Simulation summary

r2SCAN+rVV10 predicts that Ho2ZnSb4 (P-4m2) has a volume per atom of 26 Å3/atom.